| Compound | Space group | Theory | Energy of mixing ΔE_mix (reference states: CaAl2Si2O8 and CaAl2Ge2O8, both in space group P-3) [meV atom⁻¹] |
|---|---|---|---|
| CaAl2SiGeO8 | No. 143 | SCAN+rVV10 | 5.625 |